Computed values

DFT-HSE06 run on Bi2Rb3Cs3 (P3m1) finished: theoretical band gap = 0.28 eV
DFT-HSE06 run on In4AuIrCaSr (P1), +1% biaxial strain in the (001) plane finished: theoretical band gap = 0.00 eV